Simulation summary

HSE06 run on SnCoGe in F-43m finished: electronic DOS in a window of about ±0.2 eV centered on the Fermi energy = 0.407 states/eV per atom, ⟨vF⟩ = 7.541 10⁵ m/s
PBEsol+DMFT run on RuAl2 in Fddd finished: largest local d moment surviving at long times in the paramagnet = 0.040 μ_B, largest instantaneous d-shell moment m_inst = 1.405 μ_B
PBEsol run on CaAs2 (0 1 0) surface in Pnma, orthorhombic, 5.7 Å thick film finished: theoretical energy gap = 0.0 eV
HSE06 run on V3Ru3Ga2 (11-20) surface in R3m, rhombohedral, 4.2 Å thick film finished: work function φ = 4.5 eV
PET-OMat-S (machine-learned potential) run on Pd2NiTe6 in P-31m, trigonal finished: atomic volume = 25 Å³ per atom
r²SCAN run on Rb2KCoH6 (1 1 0) surface in Fm-3m, cubic, 5.9 Å thick film finished: theoretical energy gap = 1.5 eV
HSE06+D3(BJ) run on WMoSe2Te2 in P-3m1, trigonal, As_Te (site 2 of 2), 1 in every 16 substituted (remark: doubtful: it includes the strain energy of another functional's geometry) finished: substitution energy E_sub = 0.8 eV
OFR2 run on ScGa in Cmcm (remark: doubtful: it includes the strain energy of another functional's geometry) finished: E_form = -0.7 eV per atom
HSE06 run on TaPt3Ni (0 0 1) surface in C2/c, monoclinic, 6.7 Å thick film finished: electronic DOS in a window of about ±0.2 eV centered on the Fermi energy = 0.453 states/eV per atom
PBEsol run on NaBa3N in P63/mmc, neutral N vacancy, 30-atom cell, from the pure elements (remark: doubtful: two programs disagree under PBEsol) finished: defect formation enthalpy ΔHf = 2.4 eV
r2SCAN+rVV10 run on Fe5Co4Ni (1 1 0) surface in P4/m, tetragonal, 8.8 Å thick film finished: electronic DOS in a window of about ±0.2 eV centered on the Fermi energy = 0.593 states/eV per atom, spin polarization near the Fermi level = -50.27 %, largest atomic spin magnetic moment = 3.299 μ_B
PBEsol run on DyTiGe, (001)-cut slab, film thickness ~8 Å finished: lattice constant a = 4.013 Å, average nearest-neighbor distance = 2.791 Å, vertical distance between the top and bottom atoms = 5.196 Å